## Si2CN4 (space group Aea2), interstitial B
r²SCAN results
remark: this charge state isn't settled
Bader charge of the B atom (defect charge +3): 2.29 e

## amorphous In-Ga-Zn oxide (In:Ga:Zn = 5:1:3), In atom (bonded to 6 O; 3.25 Å from the defect) at an O vacancy (charge +2; the missing O was bonded to 2 In and 2 Zn; nearest metals In at 2.1 Å, Zn at 2.4 Å, In at 2.6 Å, Zn at 2.8 Å and Zn at 2.8 Å)
r²SCAN results
remark: such values missed their lab check, which had only other elements; a learned potential made the glass; includes a lasting rearrangement of the glass
quadrupole coupling C_Q of ¹¹⁵In: -173 MHz
field-gradient asymmetry η: 0.80

## clean W(110), band of the symmetric C-H stretch of CH3 bonded to C (one mode per cell) at the reacting site after the step EtSH → SEt* + H* (EtSH dissociates at a bond to H), 1.1 nm² cell
r2SCAN+rVV10 results
remark: such values missed their lab check in r2SCAN+rVV10; the product may have lower forms
harmonic wavenumber: 3012 cm-1
anharmonic wavenumber (Morse estimate): 2884 cm-1
harmonic wavenumber with D in place of H: 2163 cm-1

## Pt (space group Fm-3m, #225), Ti_Pt at the (111) CTB
r²SCAN results
remark: not checked against measurements; the reference site may not be converged
segregation energy (on the site nearest the fault plane, negative if bound): 0.005 eV
segregation energy (on the lowest site near the fault, negative if bound): -0.036 eV

## gaseous GeH2(PH3), name: dihydrido(phosphine)germanium
binary-encounter-Bethe (BEB) theory on G0W0 levels//ωB97X-D3(BJ) results
remark: this method missed its lab check
peak total electron-impact ionization cross section: 10.5 Å²

## *Mo(NH2)(CO)4 → *Mo(CO)4 + *NH2 on β-Mo2N(001) (Mo/N-terminated)
harmonic transition-state theory on RPBE//rev-vdW-DF2 results
remark: a ligand is bound by another atom than usual
log10 of the forward rate constant in s⁻¹ (200 °C): 5.1
log10 of the forward rate constant in s⁻¹ (300 °C): 6.5
log10 of the forward rate constant in s⁻¹ (400 °C): 7.6

## indium zinc oxide (amorphous, 1 In per 1 Zn), In atom (neighbours O at 2.09, 2.10, 2.15, 2.15 and 2.20 Å; nearest metal Zn at 2.99 Å; 2.35 Å from the defect) at an O vacancy (charge +2; the missing O was bonded to 4 In; nearest metals In at 2.2 Å, In at 2.3 Å, In at 2.4 Å, In at 2.8 Å and Zn at 3.2 Å)
r2SCAN ΔSCF results
remark: not checked against measurements; a learned potential made the glass; without the cell's charged background, about 0.2 eV higher per unit of positive charge
core-level In 3d binding-energy shift (relative to its element's mean in the defect-free film): 0.29 eV

## Ti (space group P63/mmc), K migration by the vacancy mechanism, on Ti's site, paired with a vacancy of Ti
r²SCAN results
remark: this method missed its lab check on differences between solutes; a structure wasn't relaxed in its final electronic state
activation energy of diffusion with equilibrium vacancies: 2.42 eV
activation energy of diffusion at a fixed vacancy concentration: 0.08 eV